Formula; Space group; System; Functional; Remark; Result
HfZrO4; Cmmm; interstitial B; G0W0@r²SCAN + r²SCAN relaxation energies; "a lower state may be missing; an unsure finite-size correction; the carriers may be the host's own; a charge may not be stable; the host's gap may be too narrow; the carriers probably lie mostly on the host's atoms; not converged with the cell's size; not checked against measurements"; transition level above valence band (-4/-5) 5.12 eV
AlB2-type yttrium diboride; #191; -; RPBE + Boltzmann transport with electron-phonon scattering; the same calculation in r2SCAN missed its lab check; "phonon-limited resistivity at 295 K (along a) 13.1 μΩ cm; phonon-limited resistivity at 295 K (along c) 14.9 μΩ cm; phonon-limited resistivity at 295 K (from the conductivity's mean over directions) 13.6 μΩ cm; electron mean free path at 295 K, as ρλ over the phonon-limited resistivity 8.77 nm"
clean (110) surface of InP; -; C atom (bonded to 2 H, O and C) of intact adsorbed EtOH, adsorbate coverage of 0.68 per nm²; r²SCAN on r²SCAN+rVV10 geometries; -; "Bader charge of C (ground state) 0.40 e; Bader charge of C (with the core hole, counting its charge) -0.60 e; adsorbate's gain of Bader electrons with the core hole (which overstates the charge transfer) 0.17"
unpassivated, adsorbate-free Ge(001) surface, 2×1; -; "reaction BH3(g) → BH2* + H* (dissociative adsorption; BH2 goes to the B atom and H to the Ge atom) at the two atoms of one dimer (bare Ge and bare B), 2.56 nm² surface cell"; RPBE//r²SCAN+rVV10; not checked against measurements; "adsorption energy before reaction (negative if bound) -1.58 eV; reaction energy (from the separated reactants to the product) -1.07 eV"
clean (110) surface of NiAl; -; N atom (bonded to H and 2 C, and to Al of the surface) of intact adsorbed HNMe2, adsorbate coverage of 1.08 per nm²; r²SCAN on r²SCAN+rVV10 geometries; -; "Bader charge of N (ground state) -1.31 e; Bader charge of N (with the core hole, counting its charge) -1.29 e; adsorbate's gain of Bader electrons with the core hole (which overstates the charge transfer) 0.34"
decomposition of adsorbed cyclo[CH2CH2CH2CH2CH2CH2CH2CH] to adsorbed cyclo[CH2CH2CH2CH2CH2CH2CHCH] and adsorbed H on Si-terminated PtSi(011) (cell axes b < a < c); -; -; optB88-vdW//rev-vdW-DF2; the same calculation in rev-vdW-DF2 missed its lab check; activation barrier from the adsorbed reactant 1.20 eV
hydroxylated α-Al2O3(0001) surface with 15.3 bridging OH groups per nm²; -; "band of the O-H stretch of hydrogen-bonded OH bonded to two Al (the 2nd highest in wavenumber of 4 such; 3 modes per cell) at the reacting site before the step O-H* + O-MoF5* → (O)2MoF4* + HF (earlier: MoF6 binds at O-H and loses F as HF), cell area 1.4 nm²"; r²SCAN+rVV10; such values missed their lab check in r2SCAN+rVV10; "harmonic wavenumber (intensity-weighted mean) 3769 cm-1; harmonic wavenumber with D in place of H 2744 cm-1"
oxygen interstitial in a TiN(001)/amorphous HfO2/TiN(001) sandwich with 5.2 additional oxygen atoms per nm²; -; d = 1.8 Å from the electrode's outermost plane, interface 2, 8.6×10¹³ cm^-2; LAK; "one site in one model; the defect moves or rebonds away from this site"; "number of Bader electrons that the electrode gains from the defect -0.94; Bader charge of the O atom -1.24 e"
amorphous In-Ga-Zn oxide (In:Ga:Zn = 1:2:1); -; "O atom (bonded to 3 Ga; 2.93 Å from the defect) at an O vacancy holding one H (charge +1; as H on metal; the missing O was bonded to 3 Ga; nearest metals Ga at 1.7 Å, Ga at 2.7 Å, Zn at 3.2 Å, Ga at 3.3 Å and Zn at 3.5 Å)"; DFT (r2SCAN); "not checked against measurements; a learned potential made the glass; without the cell's charged background, about 0.2 eV higher per unit of positive charge; with the core hole its sign may differ"; "initial-state O 1s binding-energy shift (relative to its element's mean in the defect-free film) 0.19 eV; initial-state O 1s binding-energy shift (relative to the same atom without the defect) -0.07 eV"
N_O in amorphous In-Ga oxide (In:Ga = 2:1); -; O site with In nearest neighbors at 2.08, 2.14, 2.15 and 2.40 Å before doping, EC − EF = 0, energies referred to ½N2 and ½O2; DD-PBE0; "a learned potential made the glass; not checked against measurements, and a related check on crystals missed; a single hole may be bound too weakly; one site in one model"; formation energy (charge 0) 4.77 eV
OH-terminated amorphous HfO2 (6.7 OH nm⁻²); -; "reaction Ru(tmm)(CO)3 → Ru(tmm)(CO)2* + CO (Ru(tmm)(CO)3 = tricarbonyl(trimethylenemethane)ruthenium) at a full inhibitor layer of 3-hexyne (bound by hexyne + H* → C6H11*; 2.5 per nm²), supercell area 1.19 nm², p_gas = 10 Pa"; transition-state theory on optB88-vdW//r²SCAN+rVV10; "not checked against measurements; a higher saddle may lie on the way; from a constrained structure, not a true saddle; one patch of a glass that a learned potential made; the separated products may be too high; with estimated vibrations"; "log10 of the net rate per site in s⁻¹, ignoring competing reactions (150 °C) -32.8; log10 of the net rate per site in s⁻¹, ignoring competing reactions (250 °C) -26.7; log10 of the net rate per site in s⁻¹, ignoring competing reactions (350 °C) -22.4"
polar tetragonal (P4mm) BaTiO3(001) slab between the (001) faces of two short-circuited platinum electrodes; -; monodomain ferroelectric of 17 cation planes with BaO terminations, biaxially strained by -2%, fcc platinum epitaxially strained to it, atomically sharp interfaces; PBEsol on r²SCAN+rVV10 geometries; "not checked against measurements; a band edge may be pinned at the Fermi level"; out-of-plane electric field in the film (negative if it opposes the polarization) 1.3 MV/cm
amorphous In-Ga-Zn-O (In:Ga:Zn = 10:1:1); -; "O atom (bonded to 3 In and 1 Zn; 2.91 Å from the defect) at interstitial H (charge -1; as H on metal; nearest metals In at 1.8 Å, In at 2.1 Å, Ga at 2.9 Å, In at 3.6 Å and In at 3.7 Å)"; HSE06 on r²SCAN geometries; "such values missed their lab check; a learned potential made the glass; usually not the lowest form at this charge"; quadrupole coupling C_Q of ¹⁷O 1.32 MHz
amorphous In-Ga-Zn-O (In:Ga:Zn = 4:2:3); -; "O atom (bonded to 1 In, 1 Ga and 2 Zn; 2.87 Å from the defect) at an O vacancy holding one H (charge -1; as H on metal; the missing O was bonded to 3 In; nearest metals In at 1.7 Å, In at 2.1 Å, In at 2.3 Å, Ga at 3.0 Å and Zn at 3.1 Å)"; DFT (r2SCAN); "not checked against measurements; a learned potential made the glass; it may ionize in a larger cell; metals trap two of the electrons, and in HSE06 such forms are almost never as stable as charge +1; without the cell's charged background, about 0.2 eV higher per unit of positive charge; with the core hole its sign may differ"; "initial-state O 1s binding-energy shift (relative to its element's mean in the defect-free film) -0.02 eV; initial-state O 1s binding-energy shift (relative to the same atom without the defect) 0.29 eV"
CH3CH2OH* → CH2CH2OH* + H* on Mo(110) precovered with 5.3 Br/nm²; -; surface cell area 1.12 nm²; rev-vdW-DF2; "this method missed its lab check on clean surfaces' barriers; any barrier to entering the layer is left out"; energy of the transition state relative to the gas-phase reactant 0.22 eV
O_i defect in amorphous In-Ga oxide, cation ratio In:Ga = 1:2; -; at a site where it rests at charge 0 as a peroxide ion, with O bonded to Ga at 2.00 Å, In at 2.27 Å, and O bonded to Ga at 1.91 Å, Ga at 2.02 Å, Fermi level at the conduction band minimum, against ½O2; hybrid DFT (HSE06); "a learned potential made the glass; not checked against measurements, and a related check on crystals missed; a single hole may be bound too weakly; one site in one model"; formation energy (charge -1) 0.20 eV
InGaZnO4; P2/m; P on O's site, Ga and Zn ordered in rows, charge 0, spin 1/2, on the O site with 2 Ga and 2 Zn at a mean 2.03 Å, about Cs symmetry, nucleus: Zn with 4 O at 1.92 to 2.04 Å and 1 P at 2.42 Å, 2.42 Å from the atom with the most spin; PBEsol on HSE06 geometries; "this charge is never the stable one; the isotropic part lacks core polarization"; "isotropic ⁶⁷Zn hyperfine coupling a 31.9 MHz; axial ⁶⁷Zn hyperfine coupling b (A∥ = a + 2b) 7.93 MHz"
unpassivated, adsorbate-free Si(001) surface, 2×1; -; reaction SbH3(g) → SbH2* + H* (dissociative adsorption) at neighbouring atoms of two dimers in one row (bare Si and bare Si), 2.36 nm² surface cell; RPBE//r²SCAN+rVV10; not checked against measurements; adsorption energy before reaction (negative if bound) -0.21 eV
[Co(H2O)6]²⁺ + C3H6NO2⁻ = [Co(C3H6NO2)(H2O)4]⁺ + 2 H2O (aqueous); -; ligand, in any protonation state: L-alaninate; LC-ωPBE-D3(BJ)/SMD//B3LYP-D4 with no outer waters; "the same calculation in ωB97M-V/SMD missed its lab check; the method's mean absolute error on like measurements is 8.8 log units"; log10 of the binding constant at 25 °C 15.2
gas-phase reaction MgCp(NiPr2) → MgCp + NiPr2; -; -; PBE0-D3(BJ); -; "Mg-N distance to the leaving ligand in the reactant 1.916 Å; total Wiberg-Mayer bond order to the leaving ligand 0.42; relaxed force constant of the bond that breaks 244 N/m; Bader charge on the leaving ligand in the reactant -0.84 e; electronic dissociation energy to unrelaxed fragments 298 kJ/mol"
gas-phase reaction Zr(SiH3)Cl3 → Zr(SiH3)Cl2 + Cl; -; -; PBE0-D3(BJ); not checked against measurements; "bond dissociation enthalpy at 298 K 496.2 kJ/mol; reaction entropy at 298 K and 1 bar 153 J/(mol K)"
the aqueous half-reaction [Fe(NH3)3(H2O)3]³⁺ + e⁻ ⇌ [Fe(NH3)3(H2O)3]²⁺; -; -; r²SCAN-D4/SMD//B3LYP-D4 with no outer waters and a literature proton hydration energy; "the same calculation in ωB97M-V/SMD missed its lab check; the method's mean absolute error on like measurements is 0.26 V"; standard reduction potential vs SHE 0.79 V
single Mg atom on suspended graphene with a hexavacancy (one C6 ring missing) whose 6 rim atoms are each saturated with one H; -; -; r²SCAN+rVV10; not checked against measurements; barrier to pass through the sheet from where it lands 2.11 eV
one Sb atom on defect-free freestanding single-layer GaS; -; -; HSE06+rVV10 on r²SCAN+rVV10 geometries; the same calculation in r2SCAN+rVV10 missed its lab check; "binding energy (at its deepest site, against the free atom, positive if bound) 0.22 eV; energy relative to the free atom (at the transition state for passing through) 2.30 eV"
4H-SiC (P63mc) with B on 0.781% of the C sites (3.8×10²⁰ cm⁻³); -; periodic array of neutral dopants, site beside 4 Si (quasi-cubic), at the undoped r2SCAN lattice, site symmetry 3m, no spin-orbit coupling; LAK on r²SCAN geometries; "not checked against measurements; another form is close in energy, and other methods may prefer it; its carriers are neither clearly free nor bound; the valence band edge is ill-defined"; "shift on doping of the lowest level into which the valence band edge splits (majority spin) -0.093 eV; spectral weight of the lowest level into which the valence band edge splits (majority spin) 42 %; shift on doping of the second-lowest level into which the valence band edge splits (majority spin) 0.155 eV; spectral weight of the second-lowest level into which the valence band edge splits (majority spin) 53 %"
regular In-O bonding site near the all-amorphous interface of Al2O3 on InGaZnO4; -; 3.3 Å into the amorphous InGaZnO4 from interface 2, total charge 0, reaction: In-O + NH3 → In-NH2 + H-O; RPBE + transition-state theory with a kT/h prefactor; "one path at one site in one model; not checked against measurements"; "log10 of the zero-point-corrected forward rate per second (at 125 °C) 0.8; log10 of the zero-point-corrected forward rate per second (at 400 °C) 6.0; log10 of the zero-point-corrected reverse rate per second (at 125 °C) 6.1; log10 of the zero-point-corrected reverse rate per second (at 400 °C) 9.1"
antipolar orthorhombic (Pbca) HfO2 with Mg on 3.12% of the cation sites and compensating vacancies on 1.56% of the O sites; -; clamped to the polar phase's (111) plane at -2% biaxial strain, in its own lowest orientation, one quasi-random Hf31MgO63 cell; DFT (r2SCAN); not checked against measurements; theoretical band gap (counting any defect levels) 4.44 eV
BN adsorbed on Ni-terminated δ-Ni2Si(100) (axes b < a < c); -; -; rev-vdW-DF2; this method missed its lab check; formation energy (against BH3(g), NH3(g) and H2(g)) -0.70 eV
zinc-blende SiGe; F-43m; P on Si's site next to interstitial H, an ordered alloy, charge +1, spin 1/2, about C3v symmetry, nucleus: H with 1 P at 1.50 Å and 1 Ge at 1.85 Å, part of the defect, 1.85 Å from the atom with the most spin; hybrid DFT (HSE06); "this charge is never the stable one; rough, as it's sensitive to the k-mesh"; "isotropic ¹H hyperfine coupling a -52.6 MHz; axial ¹H hyperfine coupling b (A∥ = a + 2b) 19.5 MHz"
coincidence interface of Mo(110) with Ti(0001); -; near-coincidence match 15:14, rotated through 0.4°, Ti layer strained in plane by 1.4% and -0.6%; DFT (PBEsol); "not checked against measurements; an idealized interface; the partner has distorted"; work of cleaving inside the Mo, leaving its interfacial layer attached 5.96 J/m²
an extra Fe atom in amorphous SiO2; -; charge +1, mean over cells; DFT (r2SCAN); a learned potential made the glass; "Bader charge of Fe (at the transition state of migration) 0.87 e; net spin moment (at the transition state of migration) 3 μB; distance from Fe to its nearest atom (at the transition state of migration) 2.15 Å; strain energy of the glass (at the transition state of migration) 0.54 eV"
amorphous Ta2O5 with 4.7 OH per nm²; -; "reaction [C5H7O2]* + MoCl5 → Cl* + [C5H7O2]MoCl4* at a full inhibitor layer of acetylacetone (enol) (bound by Hacac + OH* → C5H7O2* + H2O; 3.1 per nm²), less one molecule per cell,, 1.27 nm² cell, gas at 10 Pa"; transition-state theory on optB88-vdW//r²SCAN+rVV10; "not checked against measurements; in the adsorbed product the ligand only bridges to the surface; one patch of a glass that a learned potential made; the product can fall back, so it assumes a further step that takes 1 s; the slab has a lower form; with estimated vibrations"; "log10 of the net rate per site in s⁻¹, ignoring competing reactions (250 °C) -5.6; log10 of the net rate per site in s⁻¹, ignoring competing reactions (400 °C) -6.1; log10 of the net rate per site in s⁻¹, ignoring competing reactions (550 °C) -7.3"